Simulation summary

Q: What does r2SCAN meta-GGA give for the tantalum niobium mercury carbide Ta8Nb2Hg4C5 (space group #166) (face: (1 0 13))?
A: The share of the equilibrium shape on {1 0 13} is 21 %.